{"compound": "Sn3S2Se4", "space_group": "P-3m1", "method": "rVV10", "lowest zone-centre optic mode frequency (negative when imaginary) [cm-1]": 19.66}
{"compound": "B2S3", "space_group": "Cmc21", "system": "+0.5% uniaxial strain along [100]", "method": "r2SCAN", "lowest zone-centre optic mode frequency (negative when imaginary) [cm-1]": 161.0, "average ε∞": 6.678, "isotropically averaged refractive index n(λ → ∞)": 2.584}
{"compound": "IBr", "space_group": "P21/c", "system": "2 GPa", "method": "rVV10", "lowest zone-centre optic mode frequency (negative when imaginary) [cm-1]": 25.74}
{"compound": "TaWGeSi3", "space_group": "P4mm", "system": "+1.6% (100) biaxial strain", "method": "PET-MAD-S 1.6 (machine-learned potential)", "lowest zone-centre optic mode frequency (negative when imaginary) [cm-1]": 122.4}
{"compound": "LiCaRuGa3", "space_group": "R3m", "system": "+1.5% (0001) biaxial strain", "method": "PBEsol", "lowest zone-centre optic mode frequency (negative when imaginary) [cm-1]": 105.9}
{"compound": "AsSbSeTe2", "space_group": "C2/m", "method": "rVV10", "lowest zone-centre optic mode frequency (negative when imaginary) [cm-1]": 33.87}
{"compound": "RuCu3Al2", "space_group": "Cmmm", "method": "r2SCAN", "lowest zone-centre optic mode frequency (negative when imaginary) [cm-1]": 135.0}
{"compound": "Cd3ZnSeTe3", "space_group": "Cm", "method": "Stillinger-Weber (force field)", "lowest zone-centre optic mode frequency (negative when imaginary) [cm-1]": 57.57}
{"compound": "Ag5Al", "space_group": "P4/mmm", "method": "r2SCAN", "lowest zone-centre optic mode frequency (negative when imaginary) [cm-1]": 55.19}
{"compound": "ordered Ta0.125Nb0.875", "space_group": "P4/mmm", "system": "lattice fixed to that of TaW7", "method": "r2SCAN", "lowest zone-centre optic mode frequency (negative when imaginary) [cm-1]": 107.1}
{"compound": "BaPdH6", "space_group": "R-3m", "method": "PBEsol+SOC", "lowest zone-centre optic mode frequency (negative when imaginary) [cm-1]": 81.36}
{"compound": "AuIrO2", "space_group": "P63/mmc", "method": "r2SCAN", "lowest zone-centre optic mode frequency (negative when imaginary) [cm-1]": 34.08}
{"compound": "GeS2", "space_group": "I-42d", "method": "rev-vdW-DF2", "remark": "doubtful: it relaxed to a cell whose proportions differ from the given one's by over 8%", "lowest zone-centre optic mode frequency (negative when imaginary) [cm-1]": 96.74}
{"compound": "chalcopyrite CuInSe2", "space_group": "I-42d", "method": "r2SCAN", "lowest zone-centre optic mode frequency (negative when imaginary) [cm-1]": 57.93, "lattice thermal conductivity (κxx + κyy + κzz)/3 at 300 K [W/mK]": 7.769, "lattice thermal conductivity κ⊥ (normal to c) at 300 K [W/mK]": 7.744, "c-axis κ_lat at 300 K [W/mK]": 7.821, "κl,avg (300 K, no isotope scattering) [W/mK]": 7.812, "measured": "thermal conductivity 3.7 W/(m K) (298 K), thermal conductivity 0.086 W/(cm K), or 8.6 W/(m K) (273 K)"}
{"compound": "Mn2CoGa", "space_group": "P4mm", "method": "MACE-MPA-0 (machine-learned potential)", "lowest zone-centre optic mode frequency (negative when imaginary) [cm-1]": 145.6}
{"compound": "Zn3NCl2I", "space_group": "Pm", "method": "rVV10", "lowest zone-centre optic mode frequency (negative when imaginary) [cm-1]": 53.96}
{"compound": "CdBe4S2Se3", "space_group": "Imm2", "method": "PET-MAD-S 1.6 (machine-learned potential)", "lowest zone-centre optic mode frequency (negative when imaginary) [cm-1]": 50.93}
{"compound": "c-BAs", "system": "ε_[001] = +1.5%, uniaxial", "method": "PET-MAD-S 1.6 (machine-learned potential)", "lowest zone-centre optic mode frequency (negative when imaginary) [cm-1]": 667.6}
{"compound": "B3P2Sb", "space_group": "P3m1", "system": "-0.5% (0001) biaxial strain", "method": "r2SCAN", "lowest zone-centre optic mode frequency (negative when imaginary) [cm-1]": 129.4, "lattice thermal conductivity (κxx + κyy + κzz)/3 at 300 K [W/mK]": 150.6, "lattice thermal conductivity κ⊥ (normal to c) at 300 K [W/mK]": 185.1, "c-axis κ_lat at 300 K [W/mK]": 81.60, "κl,avg (300 K, no isotope scattering) [W/mK]": 174.1}
{"compound": "ordered Zn0.25Hg0.75Te", "space_group": "Amm2", "method": "r2SCAN", "lowest zone-centre optic mode frequency (negative when imaginary) [cm-1]": 13.91}
{"compound": "Mn2CoAl", "space_group": "F-43m", "system": "-1.5% (110) biaxial strain", "method": "r2SCAN", "remark": "doubtful: the run may have ended in a false, metastable or unconverged electronic or spin state", "lowest zone-centre optic mode frequency (negative when imaginary) [cm-1]": 167.4}
{"compound": "Au2Pt", "space_group": "Immm", "system": "on the lattice of Rh2Pt", "method": "HSE06", "lowest zone-centre optic mode frequency (negative when imaginary) [cm-1]": 126.0}
{"compound": "Sn3SeS5", "space_group": "R3", "system": "[11-20] axis strained by -2.25%, remaining dimensions unchanged", "method": "rVV10", "lowest zone-centre optic mode frequency (negative when imaginary) [cm-1]": 63.78}
{"compound": "BeCd4S5", "space_group": "I-4", "method": "MACE-MPA-0 (machine-learned potential)", "lowest zone-centre optic mode frequency (negative when imaginary) [cm-1]": 60.71}
{"compound": "NiCuTe", "space_group": "F-43m", "system": "at 5 GPa", "method": "r2SCAN", "lowest zone-centre optic mode frequency (negative when imaginary) [cm-1]": 133.1}
{"compound": "ordered Mg0.5Hg0.5Te", "space_group": "P3m1", "method": "PET-MAD-S 1.6 (machine-learned potential)", "lowest zone-centre optic mode frequency (negative when imaginary) [cm-1]": 32.80, "lattice thermal conductivity (κxx + κyy + κzz)/3 at 300 K [W/mK]": 2.496, "lattice thermal conductivity κ⊥ (normal to c) at 300 K [W/mK]": 2.736, "c-axis κ_lat at 300 K [W/mK]": 2.017, "κl,avg (300 K, no isotope scattering) [W/mK]": 2.518}
{"compound": "AlGaP2O8", "space_group": "C2", "method": "PBEsol", "lowest zone-centre optic mode frequency (negative when imaginary) [cm-1]": 47.04}
{"compound": "Sr2SnS4", "space_group": "P21/m", "method": "PET-MAD-S 1.6 (machine-learned potential)", "lowest zone-centre optic mode frequency (negative when imaginary) [cm-1]": -70.18}
{"compound": "CuCo5", "space_group": "P-62m", "method": "r2SCAN", "lowest zone-centre optic mode frequency (negative when imaginary) [cm-1]": 143.4}
{"compound": "NbW3", "space_group": "Immm", "system": "at 4 GPa", "method": "r2SCAN", "lowest zone-centre optic mode frequency (negative when imaginary) [cm-1]": 156.8}
{"compound": "La4Mg3Ga", "space_group": "R-3m", "system": "ε_[1-100] = +1.5%, uniaxial", "method": "PBEsol", "lowest zone-centre optic mode frequency (negative when imaginary) [cm-1]": 63.79}
{"compound": "ZrAuCuAl", "space_group": "F-43m", "method": "PBEsol", "lowest zone-centre optic mode frequency (negative when imaginary) [cm-1]": 103.0}